At the PBEsol level, Be hopping along the Rh/TiN coincidence interface (Rh(111) ∥ TiN(111), Ti-terminated) (16:13 heterointerface supercell, azimuthal angle 13.9°, misfit strain of -0.4% and -0.4% accommodated in TiN) (remark: the same calculation in r2SCAN missed its lab check; an idealized interface) shows an Em(Be_i) along [-101], interstitial or interstitialcy of 1.65 eV and an Em(Be_i) along [1-21], interstitial or interstitialcy of 1.65 eV. According to r2SCAN+rVV10//rev-vdW-DF2, Cl loss from TaCl5* to give TaCl4* and Cl* on the Al-terminated (110) facet of Al3Ta already carrying 4.3 I adatoms per nm² (cell cross-section 1.4 nm^2) (remark: the same calculation in rev-vdW-DF2 missed its lab check on clean surfaces' barriers) has an activation energy (Ea) relative to the adsorbed reactant state of 0.58 eV. According to r2SCAN+rVV10, an O atom (bonded to Ru) of intact adsorbed RuO4 on bare In0.5Ga0.5As(110) (coverage 0.69 per nm²) (remark: the alloy is an ordered stand-in; a bond of the surface opens) has an O–Ru bond length of 1.65 Å and a Δz above the uppermost heavy atom of the adsorbate-free surface of 1.7 Å. According to binary-encounter-Bethe (BEB) theory on Hartree-Fock orbitals with an ωB97M-V threshold, gaseous ScCl (name: scandium monochloride) (remark: not checked against measurements; its ionization threshold is unsure; a ground state's spin is unsure; spin-contaminated) has an electron-impact TICS at 10 eV of 1.47 Å². At the r2SCAN molecular dynamics level, the recoil ejection of Cl from the surface of bare buckled-dimer Si(100)-p(2×2) + Cl (10.2 nm⁻²) (kick along the outward normal to the Cl atom, which has 1 Cl-Si bond to the surface and is outermost, 1.18 nm² cell at 0 K, one trajectory after a recoil of 3.683 eV, the departing fragment being the kicked atoms with any ligands that hung on them, less any that have broken away) shows a F_max, restoring force on the departing fragment of 2.64 eV/Å and a rise of the leaving fragment at the point of greatest force pulling it back of 1.42 Å. According to HSE06, a Zr substitutional on Si neighboring a B substitutional on Si in quartz (SiO2) [P3_221] (ground-state structure at each charge state q) (remark: not checked against measurements) has a (0/-1) defect level above the top of the valence band of 2.04 eV, a pressure coefficient of the energy separation from the VBM up to the (0/-1) level of 10 meV/GPa and a pressure derivative of the (0/-1) level depth below the conduction-band minimum of 95 meV/GPa. At the r2SCAN+rVV10 level, the reaction N-Zr(NH2)(NMe2)2* + NH3 → N-Zr(NH2)2(NMe2)* + HNMe2 (co-reactant's ligand exchange; following N-H* + Zr(NMe2)4 → N-Zr(NMe2)3* + HNMe2 and then N-Zr(NMe2)3* + NH3 → N-Zr(NH2)(NMe2)2* + HNMe2; the grafted Zr is bonded to one NH and one NH2 of the surface) on β-Si3N4(0001) with 6.0 NH2 and 6.0 NH per nm² (1.50 nm² cell) shows a zero-point correction to the barrier height measured from the adsorbed reactants of -0.16 eV, a ZPE correction to the TS energy (relative to separated reactants) of -0.05 eV and a ZPE correction to the reaction energy from separated reactants to separated products of 0.07 eV. According to BEEF-vdW on rescaled rev-vdW-DF2 geometries, one zinc atom incorporated on the silicon sublattice in the outermost plane of the silicon-terminated (021) face of ZrSi2 (lattice parameters c < a < b) (remark: the same calculation in rev-vdW-DF2 missed its lab check on pure metals; metastable, as the impurity lies lower away from the site) has a substitution energy E_sub (Zn on the Si site, elemental solid reference states) of 0.38 eV and a segregation energy relative to the equivalent site 5.6 Å below the surface (negative if this site is favored) of -0.37 eV.